- TaRh (space group P2₁/m): r²SCAN-L (remark: doubtful: it includes the strain energy of another functional's geometry) energy relative to the Pmma structure 1.09 meV/atom